Calculated properties

1. cesium niobium oxide Cs3NbO4 [I-42m, no. 121]: SevenNet-l3i5 (machine-learned potential) lowest zone-center optical phonon frequency (negative if imaginary) 15.29 cm-1
2. Hf4MnFe3 intermetallic [P4/mmm, no. 123]: PBEsol+DMFT largest local d moment surviving at long times in the paramagnet 0.628 μB, maximum short-time (τ = 0) d-shell moment 1.950 μB, quasiparticle mass renormalization 1.505
3. VMo2 intermetallic [P2_1/m, no. 11]: r²SCAN average volume per atom 14.9 Å³/atom
4. ScAl3S4F4 [P3m1, no. 156]: HSE06+D3 bulk modulus K 26 GPa